Calculated properties

[r²SCAN] Ta2CrRu (space group P4/mmm): nearest neighbours (Ta–Cr) = 2.70 Å, nearest neighbours (Ta–Ru) = 2.70 Å
[r²SCAN] La8CoAg2 (space group C2/m): elastic constant (C44) = 20.0 GPa, elastic constant (C55) = 11.9 GPa, elastic constant (C66) = 5.3 GPa, elastic constant (C15) = -2.2 GPa, elastic constant (C25) = -2.4 GPa, elastic constant (C35) = 1.5 GPa
[r²SCAN] Nb6VIn (space group Pm-3): bulk modulus = 166 GPa
[r²SCAN] CeCuAsH (space group P-3m1): colour CIELAB (L*) = 74, colour CIELAB (a*) = 1, colour CIELAB (b*) = 2, colour CIELAB (C*) = 2